optB88-vdW//r2SCAN+rVV10 run on hydroxylated (1̄11) surface of monoclinic ZrO₂, with 4.5 bridging OH groups per nm², reaction O-H* + Ru(tmm)(CO)3 → O-Ru(CO)3(tmm·H)* (Ru(tmm)(CO)3 = tricarbonyl(trimethylenemethane)ruthenium) at a full inhibitor layer of butylphosphonic acid (bound by BuPO3H2 + OH* → PC4H10O3* + H2O; 4.5 per nm²), less one molecule per cell,, 1.33 nm² cell (remark: not checked against measurements; the reference layer relaxed to a lower form) finished: ΔE_rxn (separated reactants → adsorbed products) = 1.73 eV
rev-vdW-DF2//r2SCAN+rVV10 run on Si(100)-(2×1), with one H on each dimer atom, reaction SiCl4 → SiCl3* + Cl* (opening one of the surface's Si-Si bonds), 1.18 nm² cell (remark: not checked against measurements; other bonds change too) finished: ΔE_rxn (separated reactants → adsorbed products) = -0.22 eV
optB88-vdW//rev-vdW-DF2 run on the reaction Ru(acac)(CO)* → Ru(CO)* + acac* on Ru(10-15), acac: acetylacetonate (remark: this method puts whole depositions too far uphill) finished: ΔEr (each adsorbed species calculated separately) = -0.14 eV
r2SCAN+rVV10//rev-vdW-DF2 run on reaction AlH2(CH3CH(CH3)O)* → AlH2* + CH3CH(CH3)O* on Al-terminated γ-TiAl(110) (remark: this method puts whole depositions too far uphill; the slab's lower magnetic state isn't used) finished: ΔEr (each adsorbed species calculated separately) = 0.36 eV
r2SCAN+rVV10//rev-vdW-DF2 run on MoO₂(C₂H₅)Cl* → MoO₂Cl* + C₂H₅* on Mo(110) (remark: this method puts whole depositions too far uphill) finished: ΔEr (each adsorbed species calculated separately) = -0.38 eV
rev-vdW-DF2//r2SCAN+rVV10 run on W(110) (clean surface), reaction Mo(CO)6 → Mo(CO)5* + CO*, 1.13 nm² cell (remark: not checked against measurements) finished: reaction energy from the separated reactants to the adsorbed products, with the surface annealed = -5.41 eV
RPBE//rev-vdW-DF2 run on CH₃* + O* → CH₂* + OH* on Ir(111) (remark: not checked against measurements) finished: ΔEr (each adsorbed species calculated separately) = 0.26 eV
r2SCAN+rVV10//rev-vdW-DF2 run on surface reaction Nb(CH₃)₂* + H* → Nb(CH₃)* + CH₄* on the Si-terminated NbSi₂(101̄2) surface (remark: this method puts whole depositions too far uphill; a bond is so stretched that an adsorbate may be little more than its pieces) finished: ΔEr (each adsorbed species calculated separately) = 0.06 eV